First-principles data

Q: What does r2SCAN give for ZnBeSe2 (#115) (remark: signs depend on the cell's orientation)?
A: The piezoelectric stress coefficient (e15) is 0.11 C/m² and the piezoelectric stress coefficient (e31) is 0.09 C/m².

Q: What does r2SCAN give for pseudocubic Si3P4 (#215) (remark: signs depend on the cell's orientation)?
A: The piezoelectric stress coefficient (e14) is 0.10 C/m².

Q: What does r2SCAN give for B2CS (#122) (remark: signs depend on the cell's orientation)?
A: The piezoelectric stress coefficient (e14) is 0.88 C/m² and the piezoelectric stress coefficient (e36) is 0.81 C/m².

Q: What does r2SCAN give for chalcopyrite CdGeP2 (#122) (remark: signs depend on the cell's orientation)?
A: The piezoelectric stress coefficient (e14) is 0.13 C/m² and the piezoelectric stress coefficient (e36) is -0.06 C/m².

Task: estimate the r2SCAN result for Zn2Ga2O5 (#160) (remark: signs depend on the cell's orientation).
Answer: piezoelectric stress coefficient (e15) -0.03 C/m², piezoelectric stress coefficient (e22) 0.18 C/m², piezoelectric stress coefficient (e31) -0.03 C/m² and piezoelectric stress coefficient (e33) 0.03 C/m²

Q: What does r2SCAN give for Ge3Si13 (P1) (remark: signs depend on the cell's orientation)?
A: The piezoelectric stress coefficient (e31) is 0.00 C/m², the piezoelectric stress coefficient (e32) is 0.00 C/m², the piezoelectric stress coefficient (e33) is 0.00 C/m², the piezoelectric stress coefficient (e34) is 0.00 C/m², the piezoelectric stress coefficient (e35) is 0.00 C/m² and the piezoelectric stress coefficient (e36) is 0.00 C/m².

Q: What does r2SCAN+rVV10 and r2SCAN give for MgGa2Te2Se2 (#5) (remark: signs depend on the cell's orientation)?
A: The piezoelectric stress coefficient (e34) is 0.06 C/m² and the piezoelectric stress coefficient (e36) is 0.00 C/m².

Task: estimate the r2SCAN+rVV10 and r2SCAN result for Se2S (C2) (remark: signs depend on the cell's orientation).
Answer: piezoelectric stress coefficient (e34) -0.15 C/m² and piezoelectric stress coefficient (e36) -0.03 C/m²

Task: estimate the r2SCAN result for MgHfO3 (#161) (remark: signs depend on the cell's orientation).
Answer: piezoelectric stress coefficient (e15) 0.62 C/m², piezoelectric stress coefficient (e22) 0.35 C/m², piezoelectric stress coefficient (e31) -0.68 C/m² and piezoelectric stress coefficient (e33) -0.35 C/m²

Q: What does r2SCAN give for Na5Sm4Si4O16F (#82) (remark: signs depend on the cell's orientation)?
A: The piezoelectric stress coefficient (e14) is -0.05 C/m², the piezoelectric stress coefficient (e15) is -0.02 C/m², the piezoelectric stress coefficient (e31) is -0.15 C/m² and the piezoelectric stress coefficient (e36) is -0.25 C/m².

Q: What does r2SCAN give for SrGe2P2 (#105) (remark: signs depend on the cell's orientation)?
A: The piezoelectric stress coefficient (e15) is -0.14 C/m², the piezoelectric stress coefficient (e31) is -0.04 C/m² and the piezoelectric stress coefficient (e33) is 0.06 C/m².

Q: What does r2SCAN+U and HSE06 give for FeTiO3 (#9) (remark: signs depend on the cell's orientation)?
A: The piezoelectric stress coefficient (e31) is 0.99 C/m², the piezoelectric stress coefficient (e32) is 1.10 C/m², the piezoelectric stress coefficient (e33) is 2.12 C/m² and the piezoelectric stress coefficient (e35) is 0.08 C/m².

Q: What does r2SCAN+rVV10 and r2SCAN give for HgGeSe (#156) (remark: signs depend on the cell's orientation)?
A: The piezoelectric stress coefficient (e15) is 0.09 C/m², the piezoelectric stress coefficient (e22) is -0.29 C/m², the piezoelectric stress coefficient (e31) is -0.26 C/m² and the piezoelectric stress coefficient (e33) is 0.50 C/m².

Task: estimate the r2SCAN result for CaMg3(CO3)4 (R32) (remark: signs depend on the cell's orientation).
Answer: piezoelectric stress coefficient (e11) 0.41 C/m² and piezoelectric stress coefficient (e14) -0.16 C/m²

Task: estimate the r2SCAN result for low-temperature La2WO6 (remark: signs depend on the cell's orientation).
Answer: piezoelectric stress coefficient (e14) -0.38 C/m², piezoelectric stress coefficient (e25) -0.55 C/m² and piezoelectric stress coefficient (e36) 0.39 C/m²

Q: What does r2SCAN+rVV10 and r2SCAN give for MgTe (#216) (remark: signs depend on the cell's orientation)?
A: The piezoelectric stress coefficient (e14) is 0.15 C/m².

Task: estimate the r2SCAN result for Mg3HgO4 (#31) (remark: signs depend on the cell's orientation).
Answer: piezoelectric stress coefficient (e15) -0.51 C/m², piezoelectric stress coefficient (e24) -0.51 C/m², piezoelectric stress coefficient (e31) -0.66 C/m², piezoelectric stress coefficient (e32) -0.71 C/m² and piezoelectric stress coefficient (e33) 1.34 C/m²

Q: What does r2SCAN+U and HSE06 give for MnS3O9 (Cc) (remark: signs depend on the cell's orientation)?
A: The piezoelectric stress coefficient (e31) is 0.06 C/m², the piezoelectric stress coefficient (e32) is -0.20 C/m², the piezoelectric stress coefficient (e33) is -0.33 C/m² and the piezoelectric stress coefficient (e35) is 0.17 C/m².

Task: estimate the r2SCAN result for RbSbB2O6 (#9) (remark: signs depend on the cell's orientation).
Answer: piezoelectric stress coefficient (e11) -0.01 C/m², piezoelectric stress coefficient (e12) -0.20 C/m², piezoelectric stress coefficient (e13) -0.03 C/m², piezoelectric stress coefficient (e15) -0.04 C/m², piezoelectric stress coefficient (e24) -0.15 C/m² and piezoelectric stress coefficient (e26) -0.15 C/m²

Task: estimate the r2SCAN+rVV10 and r2SCAN result for PdP2S6 (C2) (remark: signs depend on the cell's orientation).
Answer: piezoelectric stress coefficient (e34) -0.01 C/m² and piezoelectric stress coefficient (e36) 0.01 C/m²

Q: What does r2SCAN give for Nb2Si2O8(SO4) (#9) (remark: signs depend on the cell's orientation)?
A: The piezoelectric stress coefficient (e11) is 0.29 C/m², the piezoelectric stress coefficient (e12) is 0.07 C/m², the piezoelectric stress coefficient (e13) is 0.01 C/m², the piezoelectric stress coefficient (e15) is -0.02 C/m², the piezoelectric stress coefficient (e24) is 0.19 C/m² and the piezoelectric stress coefficient (e26) is 0.07 C/m².

Task: estimate the r2SCAN result for HgZnS2 (#122) (remark: signs depend on the cell's orientation).
Answer: piezoelectric stress coefficient (e14) 0.39 C/m² and piezoelectric stress coefficient (e36) 0.46 C/m²

Q: What does r2SCAN give for HfTa(PO4)3 (#161) (remark: signs depend on the cell's orientation)?
A: The piezoelectric stress coefficient (e15) is -0.01 C/m², the piezoelectric stress coefficient (e22) is 0.05 C/m², the piezoelectric stress coefficient (e31) is 0.07 C/m² and the piezoelectric stress coefficient (e33) is -0.02 C/m².

Task: estimate the r2SCAN result for Fe2SeS3 (Pm) (remark: signs depend on the cell's orientation).
Answer: piezoelectric stress coefficient (e31) 0.02 C/m², piezoelectric stress coefficient (e32) -0.01 C/m², piezoelectric stress coefficient (e33) -0.18 C/m² and piezoelectric stress coefficient (e35) 0.06 C/m²